Calculated properties

Crystal & Space group & System & Method & Remark & Surface energy per unit area [J/m2] \\
\hline
tetragonal Ti4CuGa5(110) surface & P4/m & film 17.5 angstroms in thickness & LDA & doubtful: it includes the strain energy of another functional's geometry & 2.26 \\